Simulation summary

formula & space group & case & functional & remark & result \\
\hline
interstitial H near the interface of ZrO2/SiO2 on Si(001) & - & 2.1 Å into the amorphous SiO2 from interface 2, the first interface of SiO2 with ZrO2, bonded to 1 O at charge +1, bonded to 1 Zr at charge -1 & DFT (r2SCAN) & one site in one model; shallow levels aren't counted & charge state of lowest formation energy with E_F at the silicon valence band edge 1 e; charge state of lowest formation energy at the Si conduction band minimum -1 e \\
Pt & Fm-3m & Fe on Pt's site at the 1/2⟨110⟩ 60° dislocation, Burgers vector 1/2⟨110⟩, line along ⟨110⟩, glide plane (111), one defect per 8.3 Å of line & DFT (PBEsol) & - & distance between Fe and its closest neighboring atom in the bulk 2.72 angstrom; Löwdin charge of Fe in the bulk 0.62 e; Hirshfeld moment on the Fe atom in the bulk crystal 3.19 Bohr magnetons \\
bare Nb(110) & - & ordered monolayer of the thiol C10H5F17S (R-SH → RS* + ½ H2, R = 1H,1H,2H,2H-perfluorodecyl), 3.26 molecules per nm², 1 per cell & BEEF-vdW on rev-vdW-DF2 geometries & not checked against measurements & reaction energy per molecule relative to the uncoated surface and gas-phase molecules (negative = favorable) -3.25 eV; Φ_bare 4.68 eV \\
reconstructed m-HfO2(001) (initially bare) with 0.9 O→S substitutions per nm² & - & recoil ejection of S from the surface, single trajectory, topmost S bonded to 3 Hf atoms of the slab and given 8.566 eV of kinetic energy along the outward normal, 1.06 nm² supercell, T = 0 K & r²SCAN molecular dynamics & - & peak retarding force on the recoiling sulfur atom 3.94 eV/Å; upward shift of the sulfur atom where the force is largest 1.25 angstrom; polar ejection angle θ as the S clears the surface 16 °; lateral kinetic energy of the S atom as it clears the surface 0.05 eV; lattice kinetic energy as the departing S atom clears the slab 0.37 eV; largest substrate-atom displacement u_max at the instant the emitted S gets clear 0.28 angstrom \\
α-quartz SiO2(10-10) with a vicinal silanol density of 7.6 nm⁻² & - & etch step (*O)SiF3 + HF(g) → *OH + SiF4(g) (HF breaking the last Si-O back bond, with a neighbouring group of the surface as the proton's relay; once the site has reacted with 2 HF), in-plane cell area of 1.31 nm² & r²SCAN+rVV10 & - & highest occupied level of the slab relative to the vacuum level before reaction -8.33 eV; lowest unoccupied level of the slab relative to the vacuum level before reaction -2.16 eV \\
Zn_Hf near the a-HfO2/a-In3GaZn2O8 interface & - & 2.0 Å from interface 1 in a-HfO2, coordinated by 8 O & hybrid DFT (HSE06) & one site in one model; includes a wider rearrangement of the stack; involves a charge at which the stack's own anions bond to each other; not converged with the cell's size; this method missed its lab check & trap energy E_T − E_V for the +2/0 transition, with respect to the a-In3GaZn2O8 valence band 1.22 eV; CTL (+2/0) depth below the a-In3GaZn2O8 CBM 1.04 eV; trap energy E_T − E_V for the +2/0 transition, with respect to the a-HfO2 valence band 1.66 eV; CTL (+2/0) depth below the a-HfO2 CBM 3.90 eV; trap energy E_T − E_V for the 0/-2 transition, with respect to the a-In3GaZn2O8 valence band 1.54 eV; CTL (0/-2) depth below the a-In3GaZn2O8 CBM 0.72 eV \\
iron (Fe) & Im-3m & pure shear stress on the (123) plane in the [11-1] direction & RPBE & not checked against measurements; functionals differ widely for this metal & engineering shear strain γ_m corresponding to the stress maximum 19.2 % \\
indium gallium oxide (amorphous, 1 In per 2 Ga) & - & metal with the most spin at an O vacancy holding one H (charge 0; with one electron trapped on metals) & DFT (r2SCAN) & not checked against measurements; a learned potential made the glass; this method's Ga and In couplings were 30 to 70% too small in two measured radicals; the isotropic part lacks core polarization; such forms are almost never the stable ones; some sites may ionize in a larger cell; some sites have a separate and much higher structure than the next lower charge's & ⟨A_iso(⁶⁹Ga)⟩ over 14 sites where that is Ga 2445 MHz; min. A_iso(⁶⁹Ga) of 14 sites where that is Ga 1412 MHz; highest ⁶⁹Ga Fermi-contact hyperfine coupling across 14 sites where that is Ga 3750 MHz; 1σ of the isotropic ⁶⁹Ga HFC over 14 sites where that metal is Ga 779 MHz \\